Relaxed structures from a DFT study of AsH3 adsorbed on bare TiN(111), ending in Ti

They can include metastable forms and reference structures, such as a clean host or a free molecule. Learned potentials proposed many of the starting structures, and made any amorphous part.

A slab (AsH3N36O12Ti48, net moment 5.6 μB), relaxed in r2SCAN+rVV10 with the first 48 atoms held:
100
Lattice="10.3475 0 0 -5.1737 8.9612 0 0 0 25" pbc="T T F"
O 1.725 0 5
O 6.898 0 5
O -0.862 1.494 5
O 4.311 1.494 5
O 1.725 2.987 5
O 6.898 2.987 5
O -0.862 4.481 5
O 4.311 4.481 5
O -3.449 5.974 5
O 1.725 5.974 5
O -0.862 7.468 5
O 4.311 7.468 5
Ti 3.449 0 5.95
Ti 8.623 0 5.95
Ti 0.862 1.494 5.95
Ti 6.036 1.494 5.95
Ti -1.725 2.987 5.95
Ti 3.449 2.987 5.95
Ti 0.862 4.481 5.95
Ti 6.036 4.481 5.95
Ti -1.725 5.974 5.95
Ti 3.449 5.974 5.95
Ti -4.311 7.468 5.95
Ti 0.862 7.468 5.95
N 0 0 7.17
N 5.174 0 7.17
N 2.587 1.494 7.17
N 7.761 1.494 7.17
N 0 2.987 7.17
N 5.174 2.987 7.17
N -2.587 4.481 7.17
N 2.587 4.481 7.17
N 0 5.974 7.17
N 5.174 5.974 7.17
N -2.587 7.468 7.17
N 2.587 7.468 7.17
Ti 1.725 0 8.389
Ti 6.898 0 8.389
Ti -0.862 1.494 8.389
Ti 4.311 1.494 8.389
Ti 1.725 2.987 8.389
Ti 6.898 2.987 8.389
Ti -0.862 4.481 8.389
Ti 4.311 4.481 8.389
Ti -3.449 5.974 8.389
Ti 1.725 5.974 8.389
Ti -0.862 7.468 8.389
Ti 4.311 7.468 8.389
N 3.449 0.003 9.628
N 8.625 0.004 9.63
N 0.86 1.495 9.627
N 6.038 1.497 9.63
N -1.723 2.99 9.63
N 3.451 2.988 9.63
N 0.867 4.486 9.628
N 6.039 4.48 9.627
N -1.723 5.981 9.628
N 3.452 5.975 9.627
N -4.311 7.47 9.63
N 0.865 7.472 9.622
Ti 5.175 0.001 10.855
Ti 10.342 0.002 10.866
Ti 2.582 1.49 10.872
Ti 7.763 1.497 10.868
Ti 0.004 2.987 10.862
Ti 5.178 2.983 10.866
Ti -2.589 4.485 10.862
Ti 2.596 4.482 10.869
Ti 0.004 5.982 10.867
Ti 5.174 5.968 10.871
Ti -2.59 7.477 10.869
Ti 2.587 7.47 10.855
N 1.711 0.009 12.088
N 6.901 0.005 12.095
N -0.854 1.504 12.098
N 4.292 1.501 12.074
N 1.723 2.991 12.085
N 6.903 3 12.098
N -0.846 4.508 12.069
N 4.326 4.474 12.088
N -3.445 5.975 12.085
N 1.731 5.969 12.077
N -0.87 7.471 12.077
N 4.328 7.454 12.074
Ti 3.476 0.014 13.2
Ti 0.879 1.496 13.221
Ti 6.029 1.48 13.219
Ti -1.707 3.018 13.194
Ti 3.449 3 13.208
Ti 0.864 4.493 13.207
Ti 6.03 4.497 13.22
Ti -1.715 5.982 13.207
Ti 3.447 6.005 13.199
Ti -4.301 7.474 13.208
Ti 0.867 7.475 13.207
Ti 3.44 8.947 13.218
H 2.596 7.444 14.185
H -0.024 8.958 14.185
As 7.885 1.696 15.072
H 7.708 1.392 16.522

A slab (AsH3N36O12Ti48, net moment 4.4 μB), relaxed in r2SCAN+rVV10 with the first 48 atoms held:
100
Lattice="10.3475 0 0 -5.1737 8.9612 0 0 0 25" pbc="T T F"
O 1.725 0 5
O 6.898 0 5
O -0.862 1.494 5
O 4.311 1.494 5
O 1.725 2.987 5
O 6.898 2.987 5
O -0.862 4.481 5
O 4.311 4.481 5
O -3.449 5.974 5
O 1.725 5.974 5
O -0.862 7.468 5
O 4.311 7.468 5
Ti 3.449 0 5.95
Ti 8.623 0 5.95
Ti 0.862 1.494 5.95
Ti 6.036 1.494 5.95
Ti -1.725 2.987 5.95
Ti 3.449 2.987 5.95
Ti 0.862 4.481 5.95
Ti 6.036 4.481 5.95
Ti -1.725 5.974 5.95
Ti 3.449 5.974 5.95
Ti -4.311 7.468 5.95
Ti 0.862 7.468 5.95
N 0 0 7.17
N 5.174 0 7.17
N 2.587 1.494 7.17
N 7.761 1.494 7.17
N 0 2.987 7.17
N 5.174 2.987 7.17
N -2.587 4.481 7.17
N 2.587 4.481 7.17
N 0 5.974 7.17
N 5.174 5.974 7.17
N -2.587 7.468 7.17
N 2.587 7.468 7.17
Ti 1.725 0 8.389
Ti 6.898 0 8.389
Ti -0.862 1.494 8.389
Ti 4.311 1.494 8.389
Ti 1.725 2.987 8.389
Ti 6.898 2.987 8.389
Ti -0.862 4.481 8.389
Ti 4.311 4.481 8.389
Ti -3.449 5.974 8.389
Ti 1.725 5.974 8.389
Ti -0.862 7.468 8.389
Ti 4.311 7.468 8.389
N 3.453 0.002 9.629
N 8.629 0.003 9.632
N 0.866 1.498 9.632
N 6.041 1.494 9.627
N 3.451 2.99 9.626
N 8.619 2.99 9.627
N 0.864 4.484 9.626
N 6.033 4.485 9.624
N -1.726 5.979 9.628
N 3.454 5.98 9.629
N -4.31 7.474 9.633
N 0.868 7.467 9.625
Ti 0.01 0.014 10.887
Ti 2.591 1.481 10.865
Ti 7.762 1.488 10.87
Ti -0.019 2.982 10.859
Ti 5.172 2.985 10.857
Ti 2.594 4.491 10.869
Ti 7.749 4.486 10.871
Ti -0.004 5.978 10.862
Ti 5.17 5.976 10.869
Ti -2.587 7.471 10.873
Ti 2.595 7.462 10.864
Ti 0.015 8.954 10.871
N 1.721 2.992 12.038
N 1.734 0.023 12.103
N -0.843 1.512 12.101
N 4.326 1.473 12.067
N 6.91 2.984 12.079
N -0.893 4.483 12.062
N 4.316 4.485 12.088
N -3.444 5.993 12.084
N 1.724 5.985 12.089
N -0.869 7.473 12.087
N 4.316 7.475 12.091
N 1.742 8.953 12.083
Ti 3.465 0.01 13.21
Ti 8.627 0.005 13.205
Ti 6.032 1.522 13.197
Ti -1.718 3.006 13.206
Ti 3.481 3.001 13.213
Ti 0.862 4.488 13.179
Ti 6.026 4.494 13.201
Ti -1.716 5.979 13.209
Ti -4.311 7.466 13.207
Ti 0.891 7.488 13.198
Ti 0.901 1.553 13.257
Ti 3.448 5.981 13.258
H 5.221 2.981 14.171
H 5.186 5.984 14.198
H 2.593 7.49 14.2
As 2.161 3.833 15.128

A slab (AsH3N36O12Ti48, net moment 5.4 μB), relaxed in r2SCAN+rVV10 with the first 48 atoms held:
100
Lattice="10.3475 0 0 -5.1737 8.9612 0 0 0 25" pbc="T T F"
O 1.725 0 5
O 6.898 0 5
O -0.862 1.494 5
O 4.311 1.494 5
O 1.725 2.987 5
O 6.898 2.987 5
O -0.862 4.481 5
O 4.311 4.481 5
O -3.449 5.974 5
O 1.725 5.974 5
O -0.862 7.468 5
O 4.311 7.468 5
Ti 3.449 0 5.95
Ti 8.623 0 5.95
Ti 0.862 1.494 5.95
Ti 6.036 1.494 5.95
Ti -1.725 2.987 5.95
Ti 3.449 2.987 5.95
Ti 0.862 4.481 5.95
Ti 6.036 4.481 5.95
Ti -1.725 5.974 5.95
Ti 3.449 5.974 5.95
Ti -4.311 7.468 5.95
Ti 0.862 7.468 5.95
N 0 0 7.17
N 5.174 0 7.17
N 2.587 1.494 7.17
N 7.761 1.494 7.17
N 0 2.987 7.17
N 5.174 2.987 7.17
N -2.587 4.481 7.17
N 2.587 4.481 7.17
N 0 5.974 7.17
N 5.174 5.974 7.17
N -2.587 7.468 7.17
N 2.587 7.468 7.17
Ti 1.725 0 8.389
Ti 6.898 0 8.389
Ti -0.862 1.494 8.389
Ti 4.311 1.494 8.389
Ti 1.725 2.987 8.389
Ti 6.898 2.987 8.389
Ti -0.862 4.481 8.389
Ti 4.311 4.481 8.389
Ti -3.449 5.974 8.389
Ti 1.725 5.974 8.389
Ti -0.862 7.468 8.389
Ti 4.311 7.468 8.389
N 3.453 -0.001 9.63
N 8.625 0.004 9.628
N 0.865 1.493 9.624
N 6.031 1.497 9.627
N 3.446 2.99 9.628
N 8.619 2.99 9.628
N 0.864 4.488 9.626
N 6.036 4.482 9.633
N -1.722 5.973 9.634
N 3.454 5.983 9.63
N -4.304 7.463 9.628
N 0.867 7.472 9.63
Ti -0.007 2.997 10.846
Ti 2.589 1.483 10.862
Ti 7.747 1.496 10.855
Ti 5.165 2.99 10.864
Ti 2.594 4.495 10.858
Ti 7.76 4.475 10.867
Ti 0.004 5.975 10.864
Ti 5.176 5.973 10.867
Ti -2.582 7.464 10.867
Ti 2.592 7.476 10.874
Ti -5.163 8.948 10.856
Ti -0.001 8.96 10.871
N -0.846 1.48 12.008
N 1.719 2.993 12.017
N 1.722 0.007 12.094
N 6.904 0.01 12.1
N 4.306 1.5 12.091
N 6.903 2.986 12.102
N -0.855 4.475 12.108
N 4.279 4.483 12.091
N -3.444 5.97 12.112
N 1.726 5.974 12.091
N -0.842 7.495 12.088
N 4.32 7.477 12.095
Ti 3.441 0.01 13.212
Ti 8.67 0.066 13.22
Ti 0.837 1.537 13.237
Ti 6.021 1.504 13.212
Ti -1.695 2.951 13.228
Ti 3.383 2.997 13.22
Ti 0.897 4.453 13.232
Ti 6.014 4.462 13.2
Ti -1.69 5.981 13.2
Ti 3.456 5.997 13.21
Ti -4.302 7.492 13.219
Ti 0.885 7.476 13.211
H -0.847 1.508 14.369
H 1.718 3.007 14.37
As -2.609 4.569 15.05
H -2.585 4.514 16.544

A slab (AsH3N36O12Ti48, net moment 5.8 μB), relaxed in r2SCAN+rVV10 with the first 48 atoms held:
100
Lattice="10.3475 0 0 -5.1737 8.9612 0 0 0 25" pbc="T T F"
O 1.725 0 5
O 6.898 0 5
O -0.862 1.494 5
O 4.311 1.494 5
O 1.725 2.987 5
O 6.898 2.987 5
O -0.862 4.481 5
O 4.311 4.481 5
O -3.449 5.974 5
O 1.725 5.974 5
O -0.862 7.468 5
O 4.311 7.468 5
Ti 3.449 0 5.95
Ti 8.623 0 5.95
Ti 0.862 1.494 5.95
Ti 6.036 1.494 5.95
Ti -1.725 2.987 5.95
Ti 3.449 2.987 5.95
Ti 0.862 4.481 5.95
Ti 6.036 4.481 5.95
Ti -1.725 5.974 5.95
Ti 3.449 5.974 5.95
Ti -4.311 7.468 5.95
Ti 0.862 7.468 5.95
N 0 0 7.17
N 5.174 0 7.17
N 2.587 1.494 7.17
N 7.761 1.494 7.17
N 0 2.987 7.17
N 5.174 2.987 7.17
N -2.587 4.481 7.17
N 2.587 4.481 7.17
N 0 5.974 7.17
N 5.174 5.974 7.17
N -2.587 7.468 7.17
N 2.587 7.468 7.17
Ti 1.725 0 8.389
Ti 6.898 0 8.389
Ti -0.862 1.494 8.389
Ti 4.311 1.494 8.389
Ti 1.725 2.987 8.389
Ti 6.898 2.987 8.389
Ti -0.862 4.481 8.389
Ti 4.311 4.481 8.389
Ti -3.449 5.974 8.389
Ti 1.725 5.974 8.389
Ti -0.862 7.468 8.389
Ti 4.311 7.468 8.389
N 8.626 0.005 9.631
N 0.861 1.496 9.631
N 6.034 1.496 9.628
N -1.725 2.993 9.628
N 3.452 2.988 9.629
N 0.865 4.485 9.628
N 6.037 4.481 9.631
N -1.721 5.976 9.631
N 3.458 5.98 9.626
N -4.311 7.473 9.634
N 0.865 7.468 9.629
N -1.729 8.96 9.625
Ti -0.004 0.006 10.87
Ti 2.587 1.484 10.857
Ti 7.764 1.502 10.856
Ti -0.008 2.988 10.858
Ti 5.172 2.984 10.873
Ti 2.598 4.494 10.857
Ti 7.758 4.483 10.869
Ti 0.005 5.976 10.873
Ti 5.179 5.975 10.865
Ti -2.589 7.464 10.864
Ti 2.596 7.463 10.857
Ti -0.018 8.957 10.855
N 6.873 0.004 12.01
N 1.74 3.014 12.011
N 1.723 0.01 12.107
N -0.862 1.501 12.11
N 4.31 1.495 12.094
N 6.901 2.986 12.09
N -0.856 4.481 12.09
N 4.31 4.479 12.09
N -3.432 5.951 12.096
N 1.729 5.979 12.094
N -0.855 7.474 12.091
N 4.31 7.478 12.108
Ti 3.466 0.006 13.216
Ti 8.576 0.021 13.229
Ti 6.052 1.458 13.22
Ti 0.883 1.553 13.231
Ti -1.728 3.008 13.212
Ti 3.407 2.987 13.224
Ti 0.902 4.458 13.223
Ti 6.031 4.47 13.21
Ti -1.7 5.984 13.208
Ti 3.452 5.971 13.214
Ti -4.303 7.468 13.196
Ti 0.897 7.512 13.222
H 6.888 0.015 14.366
H 1.734 3.013 14.369
As -5.14 8.937 15.055
H 0.012 -0.001 16.55

A slab (AsH3N36O12Ti48, net moment 6.8 μB), relaxed in rev-vdW-DF2 with the first 48 atoms held:
100
Lattice="10.362 0 0 -5.181 8.9737 0 0 0 25.035" pbc="T T F"
O 1.727 0 5.007
O 6.908 0 5.007
O -0.863 1.496 5.007
O 4.317 1.496 5.007
O 1.727 2.991 5.007
O 6.908 2.991 5.007
O -0.863 4.487 5.007
O 4.317 4.487 5.007
O -3.454 5.982 5.007
O 1.727 5.982 5.007
O -0.863 7.479 5.007
O 4.317 7.479 5.007
Ti 3.454 0 5.958
Ti 8.635 0 5.958
Ti 0.863 1.496 5.958
Ti 6.045 1.496 5.958
Ti -1.727 2.991 5.958
Ti 3.454 2.991 5.958
Ti 0.863 4.487 5.958
Ti 6.045 4.487 5.958
Ti -1.727 5.982 5.958
Ti 3.454 5.982 5.958
Ti -4.317 7.479 5.958
Ti 0.863 7.479 5.958
N 0 0 7.18
N 5.181 0 7.18
N 2.591 1.496 7.18
N 7.772 1.496 7.18
N 0 2.991 7.18
N 5.181 2.991 7.18
N -2.591 4.487 7.18
N 2.591 4.487 7.18
N 0 5.982 7.18
N 5.181 5.982 7.18
N -2.591 7.479 7.18
N 2.591 7.479 7.18
Ti 1.727 0 8.401
Ti 6.908 0 8.401
Ti -0.863 1.496 8.401
Ti 4.317 1.496 8.401
Ti 1.727 2.991 8.401
Ti 6.908 2.991 8.401
Ti -0.863 4.487 8.401
Ti 4.317 4.487 8.401
Ti -3.454 5.982 8.401
Ti 1.727 5.982 8.401
Ti -0.863 7.479 8.401
Ti 4.317 7.479 8.401
N 3.456 0.002 9.64
N 8.637 0.004 9.64
N 0.865 1.498 9.64
N 6.046 1.499 9.64
N -1.726 2.995 9.64
N 3.455 2.993 9.64
N 0.865 4.49 9.64
N 6.045 4.49 9.64
N -1.725 5.986 9.64
N 3.456 5.985 9.64
N -4.316 7.481 9.638
N 0.866 7.481 9.64
Ti 0.001 0.001 10.88
Ti 5.182 0.002 10.88
Ti 2.589 1.493 10.88
Ti 7.772 1.497 10.88
Ti 0.001 2.993 10.879
Ti 5.182 2.992 10.88
Ti -2.592 4.491 10.881
Ti 2.591 4.488 10.88
Ti 0.001 5.984 10.88
Ti 5.182 5.985 10.881
Ti -2.59 7.479 10.88
Ti 2.595 7.479 10.881
N 1.731 0.008 12.119
N 6.912 0.004 12.108
N -0.861 1.5 12.108
N 4.319 1.498 12.108
N 1.728 2.994 12.107
N 6.91 2.996 12.109
N -0.862 4.492 12.108
N 4.319 4.49 12.109
N -3.449 5.983 12.119
N 1.73 5.987 12.109
N -0.861 7.483 12.108
N 4.315 7.483 12.119
Ti 3.467 0.011 13.216
Ti 8.633 0.014 13.217
Ti 0.866 1.513 13.216
Ti 6.049 1.504 13.223
Ti -1.722 3.001 13.217
Ti 3.457 2.997 13.217
Ti 0.868 4.495 13.223
Ti 6.047 4.487 13.217
Ti -1.714 5.988 13.217
Ti 3.452 5.985 13.217
Ti -4.314 7.485 13.214
Ti 0.869 7.488 13.217
As -4.274 7.578 15.827
H -3.589 8.722 16.584
H -3.629 6.465 16.663
H 4.797 7.63 16.653

A slab (AsH3N36O12Ti48, net moment 6.4 μB), relaxed in vdW-DF2 with the first 48 atoms held:
100
Lattice="10.6041 0 0 -5.3021 9.1834 0 0 0 25.62" pbc="T T F"
O 1.768 0 5.124
O 7.069 0 5.124
O -0.883 1.531 5.124
O 4.418 1.531 5.124
O 1.768 3.061 5.124
O 7.069 3.061 5.124
O -0.883 4.592 5.124
O 4.418 4.592 5.124
O -3.535 6.122 5.124
O 1.768 6.122 5.124
O -0.883 7.653 5.124
O 4.418 7.653 5.124
Ti 3.534 0 6.098
Ti 8.837 0 6.098
Ti 0.883 1.531 6.098
Ti 6.186 1.531 6.098
Ti -1.768 3.061 6.098
Ti 3.534 3.061 6.098
Ti 0.883 4.592 6.098
Ti 6.186 4.592 6.098
Ti -1.768 6.122 6.098
Ti 3.534 6.122 6.098
Ti -4.418 7.653 6.098
Ti 0.883 7.653 6.098
N 0 0 7.348
N 5.302 0 7.348
N 2.651 1.531 7.348
N 7.953 1.531 7.348
N 0 3.061 7.348
N 5.302 3.061 7.348
N -2.651 4.592 7.348
N 2.651 4.592 7.348
N 0 6.122 7.348
N 5.302 6.122 7.348
N -2.651 7.653 7.348
N 2.651 7.653 7.348
Ti 1.768 0 8.597
Ti 7.069 0 8.597
Ti -0.883 1.531 8.597
Ti 4.418 1.531 8.597
Ti 1.768 3.061 8.597
Ti 7.069 3.061 8.597
Ti -0.883 4.592 8.597
Ti 4.418 4.592 8.597
Ti -3.535 6.122 8.597
Ti 1.768 6.122 8.597
Ti -0.883 7.653 8.597
Ti 4.418 7.653 8.597
N 3.535 0.001 9.862
N 8.84 0.003 9.862
N 0.884 1.532 9.862
N 6.187 1.533 9.861
N -1.767 3.065 9.862
N 3.535 3.062 9.862
N 0.885 4.594 9.861
N 6.186 4.595 9.862
N -1.767 6.126 9.862
N 3.537 6.125 9.862
N -4.417 7.655 9.864
N 0.887 7.655 9.862
Ti 5.303 0.001 11.13
Ti 2.649 1.528 11.131
Ti 7.953 1.532 11.13
Ti 0 3.063 11.13
Ti 5.302 3.061 11.13
Ti -2.653 4.595 11.131
Ti 2.651 4.591 11.13
Ti 0.001 6.123 11.13
Ti 5.305 6.127 11.138
Ti -2.654 7.653 11.138
Ti 2.655 7.653 11.131
Ti -5.3 9.181 11.138
N 1.769 0.003 12.407
N 7.072 0.003 12.388
N -0.882 1.534 12.389
N 4.42 1.533 12.387
N 1.768 3.064 12.387
N 7.071 3.065 12.388
N -0.882 4.595 12.388
N 4.419 4.594 12.389
N -3.532 6.125 12.408
N 1.77 6.125 12.388
N -0.881 7.656 12.389
N 4.419 7.657 12.408
Ti 3.551 0.012 13.522
Ti 8.83 0.016 13.522
Ti 6.19 1.538 13.53
Ti 0.886 1.551 13.522
Ti -1.763 3.07 13.525
Ti 3.537 3.066 13.525
Ti 0.888 4.599 13.53
Ti 6.188 4.585 13.522
Ti -1.75 6.124 13.522
Ti 3.528 6.121 13.522
Ti 0.889 7.661 13.525
Ti -4.415 7.659 13.557
As -4.401 7.684 16.268
H -3.741 6.561 17.084
H 4.901 7.694 17.083
H -3.741 8.827 17.058

A slab (AsH3N36O12Ti48, net moment 7.5 μB), relaxed in RPBE with the first 48 atoms held:
100
Lattice="10.4686 0 0 -5.2343 9.066 0 0 0 25.2925" pbc="T T F"
O 1.745 0 5.059
O 6.979 0 5.059
O -0.872 1.512 5.059
O 4.361 1.512 5.059
O 1.745 3.022 5.059
O 6.979 3.022 5.059
O -0.872 4.533 5.059
O 4.361 4.533 5.059
O -3.489 6.044 5.059
O 1.745 6.044 5.059
O -0.872 7.555 5.059
O 4.361 7.555 5.059
Ti 3.489 0 6.02
Ti 8.724 0 6.02
Ti 0.872 1.512 6.02
Ti 6.107 1.512 6.02
Ti -1.745 3.022 6.02
Ti 3.489 3.022 6.02
Ti 0.872 4.533 6.02
Ti 6.107 4.533 6.02
Ti -1.745 6.044 6.02
Ti 3.489 6.044 6.02
Ti -4.361 7.555 6.02
Ti 0.872 7.555 6.02
N 0 0 7.254
N 5.234 0 7.254
N 2.617 1.512 7.254
N 7.852 1.512 7.254
N 0 3.022 7.254
N 5.234 3.022 7.254
N -2.617 4.533 7.254
N 2.617 4.533 7.254
N 0 6.044 7.254
N 5.234 6.044 7.254
N -2.617 7.555 7.254
N 2.617 7.555 7.254
Ti 1.745 0 8.487
Ti 6.979 0 8.487
Ti -0.872 1.512 8.487
Ti 4.361 1.512 8.487
Ti 1.745 3.022 8.487
Ti 6.979 3.022 8.487
Ti -0.872 4.533 8.487
Ti 4.361 4.533 8.487
Ti -3.489 6.044 8.487
Ti 1.745 6.044 8.487
Ti -0.872 7.555 8.487
Ti 4.361 7.555 8.487
N 3.491 0.002 9.74
N 8.726 0.004 9.74
N 0.873 1.513 9.74
N 6.108 1.514 9.739
N -1.744 3.027 9.74
N 3.49 3.024 9.74
N 0.874 4.536 9.739
N 6.108 4.537 9.74
N -1.743 6.048 9.74
N 3.492 6.047 9.74
N -4.36 7.558 9.74
N 0.876 7.558 9.74
Ti 0.002 -0.001 10.997
Ti 5.235 0.002 10.992
Ti 2.615 1.508 10.993
Ti 7.852 1.512 10.993
Ti 0.001 3.024 10.992
Ti 5.235 3.023 10.992
Ti -2.619 4.538 10.993
Ti 2.617 4.534 10.992
Ti 0.001 6.045 10.993
Ti 5.237 6.048 10.997
Ti -2.619 7.556 10.997
Ti 2.622 7.556 10.993
N 1.748 0.006 12.246
N 6.983 0.004 12.232
N -0.87 1.516 12.232
N 4.364 1.514 12.232
N 1.746 3.025 12.232
N 6.981 3.028 12.232
N -0.871 4.539 12.232
N 4.364 4.537 12.233
N -3.485 6.046 12.247
N 1.748 6.049 12.233
N -0.869 7.56 12.232
N 4.362 7.56 12.247
Ti 3.504 0.011 13.349
Ti 8.722 0.016 13.349
Ti 0.875 1.529 13.349
Ti -1.739 3.032 13.349
Ti 3.494 3.03 13.349
Ti 6.111 4.532 13.349
Ti -1.73 6.05 13.35
Ti 3.487 6.047 13.349
Ti 0.878 7.565 13.349
Ti 6.112 1.52 13.354
Ti 0.878 4.543 13.354
Ti -4.358 7.563 13.367
As -4.343 7.587 16.034
H -3.694 8.728 16.828
H -3.678 6.473 16.853
H 4.829 7.587 16.853

A slab (AsH3N36O12Ti48), relaxed in rev-vdW-DF2 with the first 48 atoms held:
100
Lattice="10.362 0 0 -5.181 8.9737 0 0 0 25.035" pbc="T T F"
O 1.727 0 5.007
O 6.908 0 5.007
O -0.863 1.496 5.007
O 4.317 1.496 5.007
O 1.727 2.991 5.007
O 6.908 2.991 5.007
O -0.863 4.487 5.007
O 4.317 4.487 5.007
O -3.454 5.982 5.007
O 1.727 5.982 5.007
O -0.863 7.479 5.007
O 4.317 7.479 5.007
Ti 3.454 0 5.958
Ti 8.635 0 5.958
Ti 0.863 1.496 5.958
Ti 6.045 1.496 5.958
Ti -1.727 2.991 5.958
Ti 3.454 2.991 5.958
Ti 0.863 4.487 5.958
Ti 6.045 4.487 5.958
Ti -1.727 5.982 5.958
Ti 3.454 5.982 5.958
Ti -4.317 7.479 5.958
Ti 0.863 7.479 5.958
N 0 0 7.18
N 5.181 0 7.18
N 2.591 1.496 7.18
N 7.772 1.496 7.18
N 0 2.991 7.18
N 5.181 2.991 7.18
N -2.591 4.487 7.18
N 2.591 4.487 7.18
N 0 5.982 7.18
N 5.181 5.982 7.18
N -2.591 7.479 7.18
N 2.591 7.479 7.18
Ti 1.727 0 8.401
Ti 6.908 0 8.401
Ti -0.863 1.496 8.401
Ti 4.317 1.496 8.401
Ti 1.727 2.991 8.401
Ti 6.908 2.991 8.401
Ti -0.863 4.487 8.401
Ti 4.317 4.487 8.401
Ti -3.454 5.982 8.401
Ti 1.727 5.982 8.401
Ti -0.863 7.479 8.401
Ti 4.317 7.479 8.401
N 3.453 0.005 9.641
N 8.637 0.004 9.641
N 0.859 1.496 9.642
N 6.048 1.499 9.641
N -1.724 2.993 9.642
N 3.456 2.994 9.64
N 0.866 4.49 9.639
N 6.051 4.484 9.64
N -1.725 5.986 9.64
N 3.454 5.984 9.64
N -4.318 7.479 9.64
N 0.866 7.487 9.639
Ti 5.174 0.011 10.879
Ti 2.585 1.498 10.879
Ti 7.773 1.495 10.898
Ti 0.005 3.002 10.88
Ti 5.179 2.987 10.88
Ti -2.577 4.493 10.88
Ti 2.588 4.493 10.884
Ti 0.002 5.989 10.865
Ti 5.183 5.976 10.865
Ti -2.597 7.478 10.874
Ti 2.594 7.475 10.876
Ti 5.184 8.962 10.882
N 1.724 0.019 12.111
N 6.917 0.016 12.11
N -0.864 1.503 12.109
N 4.298 1.511 12.105
N 1.725 2.986 12.118
N 6.914 2.98 12.108
N -0.845 4.498 12.098
N 4.322 4.482 12.113
N 1.727 5.992 12.109
N 6.906 5.974 12.103
N -0.855 7.491 12.106
N 4.321 7.464 12.097
Ti 3.435 0.002 13.206
Ti 8.638 0.016 13.249
Ti 0.845 1.506 13.224
Ti 3.442 2.984 13.203
Ti 8.622 2.994 13.249
Ti 0.85 4.529 13.202
Ti 6.05 4.496 13.211
Ti -1.694 6.011 13.215
Ti 3.503 5.996 13.205
Ti -4.295 7.456 13.215
Ti 0.88 7.48 13.212
Ti 6.051 1.494 13.251
H 0.011 6 14.228
H 5.196 5.979 14.226
H -2.581 7.482 14.212
As 7.783 1.5 15.134

A slab (AsH3N36O12Ti48), relaxed in vdW-DF2 with the first 48 atoms held:
100
Lattice="10.6041 0 0 -5.3021 9.1834 0 0 0 25.62" pbc="T T F"
O 1.768 0 5.124
O 7.069 0 5.124
O -0.883 1.531 5.124
O 4.418 1.531 5.124
O 1.768 3.061 5.124
O 7.069 3.061 5.124
O -0.883 4.592 5.124
O 4.418 4.592 5.124
O -3.535 6.122 5.124
O 1.768 6.122 5.124
O -0.883 7.653 5.124
O 4.418 7.653 5.124
Ti 3.534 0 6.098
Ti 8.837 0 6.098
Ti 0.883 1.531 6.098
Ti 6.186 1.531 6.098
Ti -1.768 3.061 6.098
Ti 3.534 3.061 6.098
Ti 0.883 4.592 6.098
Ti 6.186 4.592 6.098
Ti -1.768 6.122 6.098
Ti 3.534 6.122 6.098
Ti -4.418 7.653 6.098
Ti 0.883 7.653 6.098
N 0 0 7.348
N 5.302 0 7.348
N 2.651 1.531 7.348
N 7.953 1.531 7.348
N 0 3.061 7.348
N 5.302 3.061 7.348
N -2.651 4.592 7.348
N 2.651 4.592 7.348
N 0 6.122 7.348
N 5.302 6.122 7.348
N -2.651 7.653 7.348
N 2.651 7.653 7.348
Ti 1.768 0 8.597
Ti 7.069 0 8.597
Ti -0.883 1.531 8.597
Ti 4.418 1.531 8.597
Ti 1.768 3.061 8.597
Ti 7.069 3.061 8.597
Ti -0.883 4.592 8.597
Ti 4.418 4.592 8.597
Ti -3.535 6.122 8.597
Ti 1.768 6.122 8.597
Ti -0.883 7.653 8.597
Ti 4.418 7.653 8.597
N 3.534 0.004 9.863
N 8.837 0.005 9.865
N 0.878 1.531 9.864
N 6.189 1.533 9.865
N -1.766 3.062 9.866
N 3.537 3.063 9.862
N 0.885 4.593 9.861
N 6.193 4.588 9.862
N -1.766 6.124 9.862
N 3.535 6.125 9.862
N -4.419 7.654 9.862
N 0.887 7.662 9.861
Ti 5.295 0.012 11.13
Ti 2.642 1.531 11.126
Ti 0.001 3.073 11.132
Ti 5.3 3.053 11.133
Ti -2.635 4.597 11.132
Ti 2.649 4.598 11.133
Ti 0.003 6.13 11.112
Ti 5.306 6.114 11.112
Ti -2.657 7.651 11.122
Ti 2.658 7.651 11.129
Ti 5.303 9.168 11.135
Ti 7.952 1.529 11.166
N 1.765 0.019 12.39
N 7.078 0.016 12.397
N -0.887 1.537 12.396
N 4.396 1.545 12.382
N 7.074 3.047 12.395
N 1.766 3.055 12.396
N -0.864 4.603 12.377
N 4.42 4.585 12.394
N 1.768 6.129 12.389
N 7.066 6.115 12.383
N 4.422 7.637 12.376
N -0.876 7.664 12.387
Ti 3.518 0.005 13.511
Ti 0.867 1.543 13.525
Ti 3.524 3.048 13.507
Ti 0.869 4.626 13.509
Ti 6.191 4.599 13.512
Ti -1.737 6.142 13.522
Ti 3.583 6.141 13.51
Ti -4.4 7.638 13.524
Ti 0.905 7.652 13.513
Ti 8.838 0.015 13.579
Ti 6.185 1.526 13.583
Ti 8.819 3.066 13.577
H 0.012 6.138 14.514
H 5.316 6.117 14.513
H -2.64 7.657 14.5
As 7.966 1.536 15.489
